Calculations on the etch step *MoCl + *Cl → MoCl2(g) (the Mo is an adatom, and takes Cl from the terrace) on Mo(110) whose terrace holds 3.6 Cl atoms per nm² (1.12 nm² supercell) with r2SCAN+rVV10 yield a Bader charge of the reacting Mo atom at the transition state of 0.32 e and a Bader charge of the reacting Cl atom at the transition state of -0.66 e.